| formula | space group | system | method | result |
|---|---|---|---|---|
| tetragonal ordered W0.5Mo0.5O3 | P4/nmm, No. 129 | - | PET-MAD-S 1.6 (machine-learned potential) | lowest q = 0 optical phonon frequency ν_opt (minus sign if imaginary) -174.2 cm-1 |
| PbHgSe2 | - | two-dimensional (2D) nanosheet, +1.5% biaxial strain in its plane | DFT (r2SCAN) | lowest q = 0 optical phonon frequency ν_opt (minus sign if imaginary) 11.92 cm-1 |
| Al3NP2 | P3m1 | - | r2SCAN+rVV10 | lowest q = 0 optical phonon frequency ν_opt (minus sign if imaginary) 98.67 cm-1 |
| trigonal ordered HgS0.5Te0.5 | P3m1, No. 156 | - | revPBE+U | lowest q = 0 optical phonon frequency ν_opt (minus sign if imaginary) 15.35 cm-1 |
| orthorhombic TaWAs2 | Pmm2, No. 25 | -3.6% biaxial strain in the (100) plane, other dimensions held | PET-OMat-S (machine-learned potential) | lowest q = 0 optical phonon frequency ν_opt (minus sign if imaginary) 77.87 cm-1 |
| hexagonal Co6ZrSnGe5 | P-6m2, No. 187 | - | PET-OMat-S (machine-learned potential) | lowest q = 0 optical phonon frequency ν_opt (minus sign if imaginary) -107.0 cm-1 |
| CsKCl2 | R-3m | at 4 GPa | DFT-PBEsol | lowest q = 0 optical phonon frequency ν_opt (minus sign if imaginary) 91.43 cm-1; ⟨ε_∞⟩ 2.710; static refractive index n(0) averaged over directions 1.646; Δn (n_e − n_o) 0.012 |
| Rb4GaVF12 | P-3m1 | - | r2SCAN+D3(BJ) | lowest q = 0 optical phonon frequency ν_opt (minus sign if imaginary) 54.89 cm-1 |
| chalcopyrite CdSiAs2 | - | - | PET-OMat-S (machine-learned potential) | lowest q = 0 optical phonon frequency ν_opt (minus sign if imaginary) 46.76 cm-1 |
| BiSbSeTe2 | P21/m | +2.4% biaxial strain in the (010) plane | PBE+D3(BJ) | lowest q = 0 optical phonon frequency ν_opt (minus sign if imaginary) 37.94 cm-1 |
| rock-salt YSe | Fm-3m, No. 225 | +1.2% biaxial strain in the (001) plane | MACE-MPA-0 (machine-learned potential) | lowest q = 0 optical phonon frequency ν_opt (minus sign if imaginary) 156.5 cm-1 |
| tetragonal Fe4CoPtNi2 | P4/mmm, No. 123 | - | EAM (force field) | lowest q = 0 optical phonon frequency ν_opt (minus sign if imaginary) 106.0 cm-1 |
| cubic Y4ZnN4O | P-43m, No. 215 | - | SevenNet-0 (machine-learned potential) | lowest q = 0 optical phonon frequency ν_opt (minus sign if imaginary) -195.5 cm-1 |
| MoSeTe | P-6m2 | -4.5% biaxial strain in the (0001) plane | r2SCAN+D3(BJ) | lowest q = 0 optical phonon frequency ν_opt (minus sign if imaginary) 26.34 cm-1 |
| trigonal MgSiP2 | P3m1, No. 156 | on the lattice of MgSiAs2 | AM05 | lowest q = 0 optical phonon frequency ν_opt (minus sign if imaginary) 95.49 cm-1 |
| rhombohedral Nb2Co3Ag | R-3m, No. 166 | - | MACE-MPA-0 (machine-learned potential) | lowest q = 0 optical phonon frequency ν_opt (minus sign if imaginary) -35.94 cm-1 |